DFT results

We ran hybrid DFT (HSE06) on orthorhombic Ba₂Bi₂Mg(110) (Cmc2₁) (t_film = 14.4 Å) and found that its mean distance to the nearest neighbour is 3.118 Å, its distance between the film's outermost nuclei is 14.02 Å and its shortest distance between two atoms is 2.867 Å.
We ran DFT-PBEsol on rhombohedral CoFe₃Mn₃(11-20) (R3m) (t_film = 3.6 Å) (remark: not the ground state; doubtful) and found that its mean distance to the nearest neighbour is 2.305 Å, its distance between the film's outermost nuclei is 2.758 Å and its shortest distance between two atoms is 2.191 Å.
We ran DFT (r2SCAN) on the (001) surface of CaNiGa2 (Cmcm) (6.9 Å film) and found that its mean distance to the nearest neighbour is 2.475 Å, its distance between the film's outermost nuclei is 5.744 Å and its shortest distance between two atoms is 2.358 Å.
When tetragonal Pt₅Rh₄Zn(101) (P4/mmm) (t_film = 10.8 Å) is calculated with DFT-PBEsol, the mean distance to the nearest neighbour is 2.623 Å, the distance between the film's outermost nuclei is 9.914 Å and the shortest distance between two atoms is 2.554 Å.
When tetragonal Ir₄Mn(001) (I4/m) (t_film = 7.6 Å) is calculated with DFT (r2SCAN) (remark: not the ground state), the mean distance to the nearest neighbour is 2.624 Å, the distance between the film's outermost nuclei is 6.074 Å and the shortest distance between two atoms is 2.607 Å.
We ran DFT (r2SCAN) on tetragonal GaMg₄Sn(101) (P4/mmm) (t_film = 11.4 Å) and found that its mean distance to the nearest neighbour is 2.790 Å, its distance between the film's outermost nuclei is 9.132 Å and its shortest distance between two atoms is 2.720 Å.
We ran DFT (r2SCAN) on tetragonal AsCaCu(110) (I4₁md) (t_film = 5.8 Å) and found that its mean distance to the nearest neighbour is 2.499 Å, its distance between the film's outermost nuclei is 4.532 Å and its shortest distance between two atoms is 2.263 Å.
We ran DFT (r2SCAN) on tetragonal Au₄Ca₅Pd(110) (P4/mmm) (t_film = 5.0 Å) and found that its mean distance to the nearest neighbour is 2.909 Å, its distance between the film's outermost nuclei is 2.813 Å and its shortest distance between two atoms is 2.827 Å.
When rhombohedral AsHgP(11-20) (R3m) (t_film = 7.0 Å) is calculated with DFT-PBEsol, the mean distance to the nearest neighbour is 2.447 Å, the distance between the film's outermost nuclei is 5.417 Å and the shortest distance between two atoms is 2.318 Å.
When the (11-20) surface of PbSnPo2 (R-3m) (6.9 Å film) is calculated with DFT (r2SCAN), the mean distance to the nearest neighbour is 3.201 Å, the distance between the film's outermost nuclei is 4.523 Å and the shortest distance between two atoms is 3.163 Å.
We ran DFT-PBEsol on orthorhombic AgHfInS₃(010) (Cmcm) (t_film = 15.0 Å) and found that its mean distance to the nearest neighbour is 2.498 Å, its distance between the film's outermost nuclei is 12.91 Å and its shortest distance between two atoms is 2.367 Å.
We ran r2SCAN+rVV10 on a two-dimensional structure of orthorhombic Br₂Pb₂S (Cmcm) (layer count 1) and found that its mean distance to the nearest neighbour is 2.879 Å, its height between the outermost atoms is 4.914 Å, its lattice constant a is 4.127 Å and its lattice constant b is 11.38 Å.
When the (101) surface of HfMoN (P4/nmm) (8.8 Å film) is calculated with DFT (r2SCAN), the mean distance to the nearest neighbour is 2.168 Å, the distance between the film's outermost nuclei is 7.887 Å and the shortest distance between two atoms is 2.059 Å.
We ran DFT (r2SCAN) on hexagonal Ag₅Pt(10-10) (P-62m) (t_film = 8.5 Å) and found that its mean distance to the nearest neighbour is 2.784 Å, its distance between the film's outermost nuclei is 7.022 Å and its shortest distance between two atoms is 2.781 Å.
When rhombohedral Rh₆Ta₇(10-11) (R-3m) (t_film = 4.4 Å) is calculated with DFT (r2SCAN), the mean distance to the nearest neighbour is 2.552 Å, the distance between the film's outermost nuclei is 3.632 Å and the shortest distance between two atoms is 2.511 Å.
We ran hybrid DFT (HSE06) on tetragonal AgCl₅K₄(100) (I4) (t_film = 14.3 Å) and found that its mean distance to the nearest neighbour is 2.874 Å, its distance between the film's outermost nuclei is 13.95 Å and its shortest distance between two atoms is 2.601 Å.